Computed values

DFT-LDA run on 1T-titanium(IV) selenide, +2.4% uniaxial strain along [1-100], other dimensions held finished: density of states within about 0.2 eV of the Fermi energy = 0.344 states/eV per atom, ⟨v_F⟩ = 4.118 10⁵ m/s, energy relative to the unstrained structure = 3.914 meV per atom, σ_uniaxial (tensile > 0) = 2.850 GPa
r²SCAN run on orthorhombic ordered Ga₀.₂In₀.₈As (Imm2) finished: heat of formation = -0.40 eV atom⁻¹
PET-OMat-S (machine-learned potential) run on orthorhombic La₂Rh₂Sb (Immm) finished: lowest zone-centre optic mode frequency (negative when imaginary) = 66.93 cm^-1
GGA-PBEsol run on beta-trisilicon tetranitride (P6₃/m), +2.25% shear strain between [0001] and [11-20] finished: lowest zone-centre optic mode frequency (negative when imaginary) = 174.0 cm^-1
WC run on tetragonal Ta₃RhPt₂ (P4/mmm) finished: V/N = 15.8 Å³/atom
r2SCAN+D3(BJ) run on monoclinic ZrSn₂S₄Se₂ (Cm), -0.75% biaxial strain in the (010) plane finished: calculated band gap = 0.79 eV
r2SCAN+rVV10 run on orthorhombic FeNiCo₂Ge₈ (Immm) finished: density of states within about 0.4 eV of the Fermi energy = 0.403 states/eV per atom
HSE run on Zr3Sc3Ru2Rh4 (I4/mmm) (remark: without LO-TO splitting) finished: highest-frequency Γ mode without LO–TO splitting = 307 cm^-1
HSE run on rhombohedral ordered In₀.₆Ga₀.₂Al₀.₂Sb (R3m) finished: calculated band gap = 0.29 eV
LAK run on cubic BeNbOsGa (F-43m) (remark: doubtful) finished: electron band mass = 0.36 m0
MGGAC run on ZnSnAs2 (R3m) finished: calculated minimum direct band gap = 0.231 eV [experimental value: ZnSnAs2 (chalcopyrite, I-42d): band gap = 0.73 eV (at Γ)]
GGA-PBEsol run on scheelite calcium tungsten oxide, +3% uniaxial strain along [001], other dimensions held finished: lowest zone-centre optic mode frequency (negative when imaginary) = 72.28 cm^-1
GGA-PBEsol run on rhombohedral GaAl₃BAs₅ (R3m) finished: bulk modulus K = 77 GPa
r²SCAN run on hexagonal NaCaAt₃ (P6₃/mmc), at 3 GPa finished: lattice parameter a = 8.161 Å, c-axis length = 7.047 Å, density = 5.662 g/cm3, average nearest-neighbor distance ⟨d_NN⟩ = 3.291 Å
r2SCAN+D3(BJ)-ATM run on cubic KSrRhH₆ (F-43m) finished: lowest zone-centre optic mode frequency (negative when imaginary) = 124.6 cm^-1, average electronic part of the relative permittivity = 3.424, direction-averaged n(0) = 1.850, optical birefringence (extraordinary minus ordinary) = 0.000
HSE run on trigonal strontium hexafluorozirconate (SrZrF₆) (P312) finished: calculated band gap = 9.46 eV